Calculated properties

* SnSi3C4 [P-43m], -0.5% uniaxial strain along [111]: GGA-PBEsol energy relative to the unstrained cell 0.407 meV/atom, uniaxial stress, positive in tension -2.171 GPa
* SrTiGeO5 [P21/c, #14], -2.4% biaxial strain in the (001) plane: rigid-ion Morse (force field) (remark: doubtful) energy relative to the unstrained cell 10.81 meV/atom, mean in-plane stress, positive in tension -5.675 GPa
* MnP-type NiSi, +2.4% biaxial strain in the (100) plane, other dimensions held: PET-OMAD-S (machine-learned potential) energy relative to the unstrained cell 14.75 meV/atom, mean in-plane stress, positive in tension 7.896 GPa
* AlB2N2P [Cm], -1% biaxial strain in the (001) plane: r2SCAN+D3(BJ) energy relative to the unstrained cell 1.785 meV/atom, mean in-plane stress, positive in tension -2.333 GPa
* copper indium aluminum oxide (Cu2InAlO4) [P2/m, #10], -0.8% biaxial strain in the (001) plane: MACE-MPA-0 (machine-learned potential) energy relative to the unstrained cell 1.252 meV/atom, mean in-plane stress, positive in tension -2.069 GPa
* ZrPI, atomically thin sheet, +3% biaxial strain in its plane: PET-MAD-S 1.6 (machine-learned potential) energy relative to the unstrained cell 17.42 meV/atom, mean in-plane stress, positive in tension 1.975 N/m
* bismuth ruthenium iron oxide (Bi2RuFeO6) [R3, #146], -1.5% biaxial strain in the (0001) plane: PET-OMat-S (machine-learned potential) energy relative to the unstrained cell 4.046 meV/atom, mean in-plane stress, positive in tension -3.242 GPa
* RuPd2NiGe2 [P-4m2], +1% biaxial strain in the (001) plane: PET-MAD-S 1.6 (machine-learned potential) energy relative to the unstrained cell 1.984 meV/atom, mean in-plane stress, positive in tension 2.163 GPa